DFT results

With r2SCAN, we obtain for antiperovskite SnSr3O (+2.4% biaxial strain parallel to (001)) (remark: without LO-TO splitting) a maximum zone-center phonon frequency (no LO-TO splitting) of 270 cm^-1.

With PET-OMat-S (machine-learned potential), we obtain for Zn3Sc6CdMg2 (space group Cmmm, no. 65) (remark: without LO-TO splitting) a maximum zone-center phonon frequency (no LO-TO splitting) of 252 cm^-1.

With rVV10, we obtain for Nb2ZnCl6 (space group C2/m) (remark: without LO-TO splitting) a maximum zone-center phonon frequency (no LO-TO splitting) of 335 cm^-1.

With MACE-MPA-0 (machine-learned potential), we obtain for KNaMg2As2 (space group P4mm) (remark: without LO-TO splitting) a maximum zone-center phonon frequency (no LO-TO splitting) of 275 cm^-1.

Calculations on chalcopyrite InLiSe2 (space group I-42d, no. 122) with r2SCAN (remark: without LO-TO splitting) yield a maximum zone-center phonon frequency (no LO-TO splitting) of 344 cm^-1.

With r2SCAN, we obtain for Cs2CaMnBr6 (space group P-3m1) (remark: without LO-TO splitting) a maximum zone-center phonon frequency (no LO-TO splitting) of 258 cm^-1.

Calculations on Ga2In2S3Se (space group Cm, no. 8) (+3% biaxial strain parallel to (100)) with SevenNet-0+D3(BJ) (machine-learned potential) (remark: without LO-TO splitting) yield a maximum zone-center phonon frequency (no LO-TO splitting) of 292 cm^-1.

Calculations on HfBaN2 (space group P4/nmm, no. 129) with PBEsol (remark: without LO-TO splitting) yield a maximum zone-center phonon frequency (no LO-TO splitting) of 706 cm^-1.

Calculations on Co2PtNi2 (space group C2/m) with r2SCAN (remark: without LO-TO splitting) yield a maximum zone-center phonon frequency (no LO-TO splitting) of 249 cm^-1.

Calculations on MgCd2Zn3S6 (space group Pmm2) with PET-OMAD-S+D3(BJ) (machine-learned potential) (remark: without LO-TO splitting) yield a maximum zone-center phonon frequency (no LO-TO splitting) of 412 cm^-1.

Calculations on GeS2 (space group I4_1/amd, no. 141) with vdW-DF3-opt1 (remark: without LO-TO splitting) yield a maximum zone-center phonon frequency (no LO-TO splitting) of 418 cm^-1.

Calculations on LiCsGeF6 (space group P312, no. 149) (+3% equibiaxial strain in (0001), other strain components zero) with PBEsol (remark: without LO-TO splitting) yield a maximum zone-center phonon frequency (no LO-TO splitting) of 574 cm^-1.